{"compound": "amorphous In-Ga-O with In:Ga = 1:5", "system": "O atom (bonded to 3 Ga at 1.89 to 2.02 Å), no defects, quench #8", "method": "DFT (r2SCAN)", "remark": "such values missed their lab check; a learned potential made the glass", "quadrupole coupling C_Q of ¹⁷O [MHz]": 4.89, "field-gradient asymmetry η": 0.29}
{"compound": "Ni2Al3", "space_group": "P-3m1", "system": "Sc on Ni's site, rich limits set by the pure elements or spontaneous vacancies, ignoring other compounds", "method": "optB86b-vdW on r²SCAN geometries", "remark": "not checked against measurements; may not be converged with the cell's size", "solution energy (Ni-rich, Sc from bulk Sc) [eV]": 3.21, "solution energy (Al-rich, Sc from bulk Sc) [eV]": 1.66}
{"compound": "dissociation of adsorbed CH3C(O)CHC(CH2)O into adsorbed CH3CCHC(CH2)O and O on Ni/Si-terminated NiSi(010) (b < a < c setting)", "method": "harmonic transition-state theory on optB88-vdW//rev-vdW-DF2", "remark": "the same calculation in rev-vdW-DF2 missed its lab check on barriers", "log10 of the forward rate constant in s⁻¹ (200 °C)": 0.2, "log10 of the forward rate constant in s⁻¹ (300 °C)": 2.5, "log10 of the forward rate constant in s⁻¹ (400 °C)": 4.0, "log10 of the backward rate constant in s⁻¹ (300 °C, per site at unit coverages)": -4.8}
{"compound": "InAl3As4", "space_group": "P-43m", "system": "H-for-As substitution, ordered alloy", "method": "r²SCAN with HSE06 band edges", "zero phonon line (electron capture at charge +2) [eV]": 1.19, "relaxation energy (electron capture at charge +2) [eV]": 0.48, "emission width at 300 K (electron capture at charge +2) [eV]": 0.41}
{"compound": "C2H4 on clean Cu2O(111)", "system": "molecular adsorption, coverage 0.81 nm⁻²", "method": "HSE06-D3//r²SCAN+rVV10", "adsorption energy (negative if bound) [eV]": -1.35}
{"compound": "monoclinic ZrO2", "space_group": "P21/c", "system": "F on O's site next to Ga on Zr's site, charge +1, spin 1/2, on the O site with 3 Zr at a mean 2.09 Å, about C1 symmetry, nucleus: O with 3 Zr at 2.03 to 2.18 Å, 2.91 Å from the atom with the most spin", "method": "DD-PBE0 on HSE06 geometries", "remark": "a lower, rearranged state exists", "isotropic ¹⁷O hyperfine coupling a [MHz]": -4.17, "axial ¹⁷O hyperfine coupling b (A∥ = a + 2b) [MHz]": -4.93, "quadrupole coupling eQVzz/h of ¹⁷O [MHz]": -1.00, "net spin on the atom (in its Voronoi cell) [electrons]": 0.027}
{"compound": "cubic Y2O3", "space_group": "Ia-3", "system": "Al on Y's site next to a vacancy of O, charge -1, spin 1/2, on the Y site with 6 O at a mean 2.28 Å, about C1 symmetry, nucleus: O with 1 Al at 1.80 Å and 3 Y at 2.30 to 2.39 Å, 4.39 Å from the atom with the most spin", "method": "DD-PBE0 on HSE06 geometries", "remark": "the sign means little, as η is near 1", "quadrupole coupling eQVzz/h of ¹⁷O [MHz]": -0.87}
{"compound": "gaseous Al(OH)", "system": "name: hydroxoaluminium", "method": "binary-encounter-Bethe (BEB) theory on Hartree-Fock orbitals with an ωB97M-V threshold", "remark": "this method missed its lab check", "peak total electron-impact ionization cross section [Å²]": 5.10}
{"compound": "Ti3SiC2 (titanium silicon carbide)", "space_group": "P6_3/mmc", "system": "vacancy-assisted Os migration, occupying the Si lattice site, associated with a missing Si atom", "method": "DFT (r2SCAN)", "remark": "not checked against measurements; the host rearranges differently round the pair and the lone vacancy", "solute-vacancy binding energy (positive if they attract) [eV]": 0.02}
{"compound": "HfZrO4 (HZO)", "space_group": "Pc", "system": "W–N complex (W_Hf–N_O), polar orthorhombic phase, Hf and Zr in alternate (001) planes, charge 0, spin 1/2, on the O site with 2 Hf and 1 Zr at a mean 2.11 Å, about C1 symmetry, nucleus: Zr with 7 O at 2.04 to 2.28 Å, 3.4 Å from the atom with the most spin", "method": "r²SCAN on HSE06 geometries", "remark": "hardly checked against measurements for such a metal; the isotropic part is numerically unsure by about 3 MHz; the isotropic part lacks core polarization; in a test radical the isotropic part was over 25% off the all-electron value", "isotropic ⁹¹Zr hyperfine coupling a [MHz]": -15.2}
{"compound": "zinc-blende gallium arsenide", "system": "Ga–C complex (Ga_As–C_As), most stable geometry for each charge state", "method": "hybrid DFT (HSE06)", "remark": "the spin is unsure", "lowest principal value of the elastic dipole (positive if it expands the crystal) (charge +1, Fermi level at the valence band top) [eV]": -9.8, "middle principal value of the elastic dipole (positive if it expands the crystal) (charge +1, Fermi level at the valence band top) [eV]": -8.8, "highest principal value of the elastic dipole (positive if it expands the crystal) (charge +1, Fermi level at the valence band top) [eV]": -0.7}
{"compound": "GaN (gallium nitride)", "space_group": "P6_3mc", "system": "fluorine interstitial at an a-type edge dislocation threading along [0001], Burgers vector 1/3⟨11-20⟩, line along [0001], glide plane (1-100), core structure: 8 ring, one defect per 10.4 Å of line", "method": "HSE06 on r²SCAN geometries", "remark": "the same calculation in r2SCAN missed its lab check in Si; the clean core has a lower form, which was corrected for; the core shifts or is rebuilt, so it depends on the defects' spacing", "binding energy to the dislocation (positive if they attract, charge -1) [eV]": 3.92}
{"compound": "amorphous In-Ga-O with In:Ga = 1:1", "system": "In atom (neighbours O at 2.04, 2.10, 2.10, 2.21, 2.30 and 2.32 Å; nearest metal Ga at 2.85 Å; 3.93 Å from the defect) at an O vacancy (charge +2; the missing O was bonded to 1 In and 2 Ga; nearest metals Ga at 1.7 Å, Ga at 1.8 Å, In at 2.1 Å, Ga at 2.9 Å and Ga at 3.2 Å)", "method": "DFT (r2SCAN)", "remark": "not checked against measurements; a learned potential made the glass; includes a lasting rearrangement of the glass; without the cell's charged background, about 0.2 eV higher per unit of positive charge; with the core hole its sign may differ", "initial-state In 1s binding-energy shift (relative to its element's mean in the defect-free film) [eV]": -0.12, "initial-state In 1s binding-energy shift (relative to the same atom without the defect) [eV]": -0.24}
{"compound": "reaction TiCpCl3* → Ti(cyclo[CCHCHCHCH])Cl3* + H* on Si/Ti-terminated C54-TiSi2(131) (axes a < b < c)", "method": "harmonic transition-state theory on rev-vdW-DF2", "remark": "this method missed its lab check on barriers; an adsorbate's ring lies on the surface, and has nearly left its metal; close to its periodic image, so may depend on the cell's size; the barrier may be too low, as DFT didn't follow the whole path; a much lower path may exist; it probably has a faster way to split", "log10 of the backward rate constant in s⁻¹ (300 °C, per site at unit coverages)": -2.4}
{"compound": "fourth intermediate in the aqueous cleavage of the B-N bond of B(NH2)(OH)-NHB(NH2)2 (a cluster model of boron nitride) by water", "system": "3 further explicit waters, in pure water, associative path; at this point: adduct", "method": "B3LYP-D4/C-PCM", "B-N distance (bond to the leaving group) [Å]": 1.671}
{"compound": "quartz (silica)", "space_group": "P3_221", "system": "Cu–C complex (Cu_i–C_O), net spin moment: 1 μB for charge 0, 0 μB for charge -1, metastable defect configuration for charge 0", "method": "DFT (r2SCAN)", "remark": "such energies were too low in their lab check", "vertical emission energy if radiative (electron capture at charge 0) [eV]": 1.82, "vertical photoionization energy (electron release from charge -1) [eV]": 4.13, "vertical emission energy if radiative (hole capture at charge -1) [eV]": 2.48, "vertical photoionization energy (hole release from charge 0) [eV]": 4.79}
{"compound": "CuAl2", "space_group": "I4/mcm", "system": "randomly placed Ni atoms on Cu sites, 24.8 per 100 lattice sites, or 74% of the Cu sites", "method": "DFT (PBEsol)", "shortest distance from Cu to the nearest Cu [Å]": 2.33, "shortest distance from Cu to the nearest Ni [Å]": 2.35, "shortest distance from Cu to the nearest Al [Å]": 2.49, "shortest distance from Ni to the nearest Ni [Å]": 2.38, "shortest distance from Ni to the nearest Al [Å]": 2.43, "shortest distance from Al to the nearest Al [Å]": 2.70}
{"compound": "bare α-Al2O3(0001)", "system": "band of the symmetric C-H stretch of CH3 bonded to Si (2 modes per cell) at the reacting site after the step SiMe3Cl → SiMe3* + Cl*, 1.4 nm² cell", "method": "r²SCAN+rVV10", "remark": "other bonds also changed, which the equation doesn't show; the product may have lower forms", "mean length of the stretching bonds [Å]": 1.095, "Cartesian force constant between the bond's two atoms (along the bond) [eV/Å²]": 30.0}
{"compound": "reaction Al(C2H5)3* → Al(C2H5)2* + C2H5* on Al/Co-terminated CoAl(110) precovered with 4.4 Cl per nm²", "system": "periodic surface cell of 0.91 square nanometres", "method": "r²SCAN+rVV10//rev-vdW-DF2", "remark": "the same calculation in rev-vdW-DF2 missed its lab check on clean surfaces' barriers; the layer rearranges into a higher form than its reference, and a lower one may exist; an adsorbed state may be short-lived; it may split as it lands; the saddle has no imaginary mode on a rigid slab; the slab's lower magnetic state isn't used", "activation barrier from the adsorbed reactant [eV]": 0.21}
{"compound": "hydroxylated monoclinic HfO2(-111), with 2.3 terminal OH and 2.3 bridging OH per nm²", "system": "reaction W(CO)6 → W(CO)5* + CO (neutral ligand's displacement), 1.31 nm² cell", "method": "r²SCAN+rVV10", "remark": "not checked against measurements; a more strongly bound state lies off this path; the barrier may be largely the molecule's release from another site", "activation barrier (from the adsorbed state) [eV]": 1.35, "overall barrier (largest rise from any state to a later one, desorption included) [eV]": 1.35}
{"compound": "Ru(chd)(CO)3 adsorbed on Al-terminated RuAl(100) precovered with 1.9 CH3CH(CH2)CH3 per nm²", "system": "1.61 nm² cell, chd: 1,3-cyclohexadiene", "method": "RPBE//rev-vdW-DF2", "remark": "the same calculation in rev-vdW-DF2 missed its lab check on clean surfaces", "adsorption energy (negative if bound) [eV]": 0.46, "change in adsorption energy from the clean surface (positive if weaker) [eV]": 0.18}
{"compound": "hexagonal lanthanum oxide", "space_group": "P-3m1", "system": "Co-for-La substitution, spin state with total moment 2 μB for defect charge -2 and 1 μB for defect charge -3", "method": "HISS", "remark": "it has rearranged away from the named sites; a lower electronic state was found; the host also self-traps holes; such values missed their lab check", "emission width at 0 K (hole capture at charge -3) [eV]": 0.49}
{"compound": "Au (gold)", "space_group": "Fm-3m", "system": "vacancy-assisted Bi migration, occupying the Au lattice site, associated with a missing Au atom", "method": "DFT (r2SCAN)", "Bader charge of Bi (in the lowest state) [e]": 0.78, "magnetic moment of Bi (in the lowest state) [μB]": 0, "relaxation volume (in the lowest state) [Å³]": 3.6, "shortest Bi-Au distance (in the lowest state) [Å]": 2.91}
{"compound": "amorphous phase of Nb2O5", "system": "reaction Nb-O + H2S → Nb-SH + H-O of one molecule with one Nb-O bond, one representative site, d(Nb–O) = 1.94 Å, ∠Nb–O–Nb = 166°, attacked Nb bound to 7 O, leaving O to 2 Nb", "method": "r²SCAN+rVV10", "remark": "this method missed its lab check on reaction energies; a learned potential made the glass; other bonds change too; the search is unsure in glasses with a metal; the attacked bond doesn't fully break", "reaction energy (from the free gas and the empty glass, negative if favourable) [eV]": 0.24}